Crystal	Space group	Case	Theory	Remark	Result
m-hafnium oxide	-	W-Sn pair (W(Hf)–Sn(Hf)), charge +1, spin 1/2, about C1 symmetry, nucleus: O with 1 W at 1.93 Å and 2 Hf at 2.17 Å, 1.93 Å from the atom with the most spin	DD-PBE0 on HSE06 geometries	the sign means little, as η is near 1	¹⁷O NQCC 2.51 MHz
alpha-alumina	No. 167	Mg-Mg pair (Mg(Al)–Mg(Al)), charge +1, spin 3/2, about C1 symmetry, nucleus: O with 4 Al at 1.87 to 2.04 Å, 2.49 Å from the atom with the most spin	r2SCAN on HSE06 geometries	the ground state is unsure	¹⁷O NQCC -1.26 MHz; site spin magnetisation (Voronoi-cell integration) 0.173 electrons